Computed values

According to DD-r2SCANH with spin-orbit coupling, F1 Tl1 (Pbcm, #57) has an excess of the least direct gap over the band gap by DD-r2SCANH of 0.30 eV.
According to DD-r2SCANH, O-form P2O5 has an excess of the least direct gap over the band gap by DD-r2SCANH of 0.00 eV.
At the DD-r2SCANH with spin-orbit coupling level, Ag2 O5 Si2 (Ccc2, #37) shows an excess of the least direct gap over the band gap by DD-r2SCANH of 0.46 eV.
At the DD-r2SCANH with spin-orbit coupling level, CaBe2As2 (P-3m1) shows an excess of the least direct gap over the band gap by DD-r2SCANH of 0.88 eV.
According to DD-r2SCANH with spin-orbit coupling, scheelite-type SrZnF4 has an excess of the least direct gap over the band gap by DD-r2SCANH of 0.00 eV.
According to DD-r2SCANH with spin-orbit coupling, CuTcO4 (P-43m) has an excess of the least direct gap over the band gap by DD-r2SCANH of 0.07 eV.
At the DD-r2SCANH with spin-orbit coupling level, Bi2 K1 Li1 O6 (P-31m, #162) shows an excess of the least direct gap over the band gap by DD-r2SCANH of 0.14 eV.
At the DD-r2SCANH with spin-orbit coupling level, delafossite AgScO2 (R-3m, #166) shows an excess of the least direct gap over the band gap by DD-r2SCANH of 0.64 eV.
According to DD-r2SCANH with spin-orbit coupling, F5 Te1 Tl1 (Pnma, #62) has an excess of the least direct gap over the band gap by DD-r2SCANH of 0.33 eV.
At the DD-r2SCANH with spin-orbit coupling level, Li1 O9 P3 Sn1 (P-1, #2) shows an excess of the least direct gap over the band gap by DD-r2SCANH of 0.15 eV.
According to DD-r2SCANH, Al1 Mg2 O5 Sc1 (R3m, #160) has an excess of the least direct gap over the band gap by DD-r2SCANH of 0.00 eV.
According to DD-r2SCANH with spin-orbit coupling, Sr3BN3 (P4/mmm) has an excess of the least direct gap over the band gap by DD-r2SCANH of 0.01 eV.